{"formula": "GdCo5", "sg": "P6/mmm", "xc": "PBEsol+U", "remark": "not the ground state", "net spin moment [μB per atom]": 2.32, "observed": "saturation moment per atom 0.217 μB"}
{"formula": "tetragonal AsCrFe", "sg": "P4/nmm", "case": "(100) slab, t_film = 5.4 Å", "xc": "PBEsol", "remark": "doubtful", "net spin moment [μB per atom]": 0.97}